Computed values

Hf2PtNiGe2 (P-4m2), neutral Ni vacancy, 24-atom cell, from the pure elements by GGA-PBE -> ΔEf 1.88 eV
nickel diarsenide, (111) slab, thickness ~10 Å, Bi replacing the outermost As atoms by revPBE -> D(E) averaged from about 0.2 eV below to about 0.2 eV above EF 0.654 states/eV per atom
corundum-type indium oxide (R-3c), (0001) face, 7.3 Å thick film by r²SCAN -> ionization energy 6.73 eV; vs experiment: In2O3 (Ia-3): ionisation energy 8.15 eV
MnFe2Co (P4mm) by GGA-PBEsol -> D(E) averaged from about 0.4 eV below to about 0.4 eV above EF 0.970 states/eV per atom, spin polarization near the Fermi level 33.02 %, largest atomic spin magnetic moment 2.538 μB
SnPtS2Se2 (C2/m) by HSE06@PBE -> calculated bandgap 0.81 eV
Ta2NbIr (Fm-3m) by r²SCAN -> D(E) averaged from about 0.4 eV below to about 0.4 eV above EF 0.438 states/eV per atom
orthorhombic germanium monosulfide, two-dimensional crystal, layer count 1 by rev-vdW-DF2 -> cleavage energy Ecl 0.49 J/m2
ScRu2 (P63/mmc), Hf substituting for Sc, 8.33% Hf by GGA-PBE -> cell length a 5.126 Å, unit-cell parameter c 8.641 Å, average distance from the dopant site to its 16 nearest neighbors 3.064 Å, relative change in mean atomic volume -0.068 %
CaLa5 (C2/m), (010) face, 5.6 Å thick film by GGA-PBE -> average nearest-neighbour interatomic distance 3.581 Å, slab thickness between the outermost nuclei 3.952 Å, shortest interatomic distance 3.440 Å
wurtzite AlP (P63mc), (11-20) surface, 9.6 Å film by HSE06@PBE -> CBM depth below vacuum 3.65 eV
CoWP (Pnma), (001) surface, 10.0 Å film by r²SCAN -> D(E) averaged from about 0.2 eV below to about 0.2 eV above EF 0.572 states/eV per atom
Cu3Sn (Pmmn), (100) face, 4.3 Å thick film by GGA-PBEsol -> surface formation energy 1.37 J/m2
HfNbCN (R3m), S substituting for N, 1 in 7 by r²SCAN -> D(E) averaged from about 0.4 eV below to about 0.4 eV above EF 0.315 states/eV per atom
La3ScGe3 (P-6m2), (11-20) face, 4.7 Å thick film by r²SCAN -> calculated bandgap 0.00 eV
TaSi3C4 (P3m1), (11-20) surface, 6.3 Å film by GGA-PBE -> calculated minimum vertical band gap 0.522 eV
ordered SrSe0.5S0.5 (P4/nmm), V(Sr)^0 defect (next to 1 S and 5 Se), 32-site supercell by GGA-PBE (remark: doubtful: the moment doesn't fit the electron count, so bands are partly filled on this k-mesh) -> calculated largest energy gap near the Fermi level 1.608 eV, calculated E_gap (HOMO-LUMO) 0.000 eV